{"compound": "Ca4Zn3CdSi4", "space_group": "Imm2", "method": "r²SCAN", "average distance between Cd and its 3 nearest neighbours [Å]": 2.530}